Computed values

With DFT (PBEsol), we obtain for a neutral Ti-on-Ta antisite in TiTaSi4 (Amm2) (30-atom cell) a mean outward shift of the defect site's first shell of neighbours of -0.029 Å and a largest shift of a host atom of 0.038 Å.
Calculations on a neutral missing Mo atom (site 1 of 2) in ordered W₀.₅Mo₀.₅N (P3m1, #156) (32 atoms per supercell) with DFT (PBEsol) yield a mean outward shift of the defect site's first shell of neighbours of 0.020 Å and a largest shift of a host atom of 0.173 Å.
With DFT (PBE), we obtain for a neutral Ni vacancy (next to 3 Fe, 3 Ni and 6 Pt) in FePtNi (Cm) (36-atom cell) a mean outward shift of the defect site's first shell of neighbours of -0.020 Å and a largest shift of a host atom of 0.065 Å.
Calculations on a neutral missing As atom in ordered AlP₀.₅As₀.₅ (P4̄m2, #115) (32 atoms per supercell) with DFT (PBEsol) yield a mean outward shift of the defect site's first shell of neighbours of -0.286 Å and a largest shift of a host atom of 0.388 Å.
Calculations on a neutral C vacancy in TaWC (P3m1) (27-atom cell) with DFT (PBE) yield a mean outward shift of the defect site's first shell of neighbours of 0.023 Å and a largest shift of a host atom of 0.044 Å.
Calculations on a neutral missing N atom (site 3 of 4) in InGa₅N₆ (R3, #146) (24 atoms per supercell) with DFT (PBEsol) yield a mean outward shift of the defect site's first shell of neighbours of -0.085 Å and a largest shift of a host atom of 0.356 Å.
With DFT (PBE), we obtain for neutral antisite Al on the In sublattice (site 3 of 5) in In₅GaAlN₇ (R3m, #160) (42 atoms per supercell) a mean outward shift of the defect site's first shell of neighbours of -0.214 Å and a largest shift of a host atom of 0.249 Å.
Calculations on a neutral missing O atom (site 1 of 4) in MgSn₃O₄ (P2₁/m, #11) (32 atoms per supercell) with PBE+D3(BJ) yield a mean outward shift of the defect site's first shell of neighbours of -0.055 Å and a largest shift of a host atom of 0.177 Å.
Calculations on a neutral missing Pd atom in Mn₂IrPd (C2/m, #12) (32 atoms per supercell) with DFT (PBEsol) yield a mean outward shift of the defect site's first shell of neighbours of -0.052 Å and a largest shift of a host atom of 0.081 Å.
Calculations on neutral antisite Sc on the In sublattice in ordered Sc₀.₇₅In₀.₂₅N (I4/mmm, #139) (32 atoms per supercell) with DFT (r2SCAN) yield a mean outward shift of the defect site's first shell of neighbours of -0.051 Å and a largest shift of a host atom of 0.054 Å.
Calculations on a neutral missing N atom (next to 3 Ga and 1 In) in ordered In₀.₅Ga₀.₅N (R3m, #160) (28 atoms per supercell) with DFT (PBE) yield a mean outward shift of the defect site's first shell of neighbours of 0.065 Å and a largest shift of a host atom of 0.325 Å.
Calculations on a neutral missing Mg atom in Mg₄AlNbO₈ (I4̄, #82) (28 atoms per supercell) with DFT (PBE) yield a mean outward shift of the defect site's first shell of neighbours of 0.274 Å and a largest shift of a host atom of 0.572 Å.
Calculations on a neutral missing Nb atom in Zr₂NbMoN₄ (Pmm2, #25) (32 atoms per supercell) with DFT (LDA) yield a mean outward shift of the defect site's first shell of neighbours of 0.115 Å and a largest shift of a host atom of 0.159 Å.
Calculations on neutral antisite S on the Se sublattice (site 2 of 3) in ordered SnS₀.₅Se₁.₅ (P1̄, #2) (24 atoms per supercell) with PBE+D3(BJ) yield a mean outward shift of the defect site's first shell of neighbours of -0.021 Å and a largest shift of a host atom of 0.040 Å.
With DFT (PBEsol), we obtain for neutral antisite Ni on the Al sublattice in nickel(II) aluminate (Fddd, #70) (28 atoms per supercell) (remark: doubtful) a mean outward shift of the defect site's first shell of neighbours of 0.051 Å and a largest shift of a host atom of 0.055 Å.
Calculations on neutral antisite Ge on the Sn sublattice in Ge₂Sn (P3̄m1, #164) (24 atoms per supercell) with DFT (PBE) yield a mean outward shift of the defect site's first shell of neighbours of -0.125 Å and a largest shift of a host atom of 0.154 Å.